DFT results

Formula	Space group	Method	Valence-band spin splitting Δv [meV]	Valence-band spin-splitting strength αv [eV Å]	Spin-splitting energy ΔE (CB) [meV]	Linear spin-splitting coefficient of the conduction band [eV Å]
Hg(OH)F	P2₁2₁2₁	r2SCAN + SOC	0.00	0.09	0.00	0.06
SrC₂-II	-	r2SCAN + SOC	0.00	0.00	0.00	0.00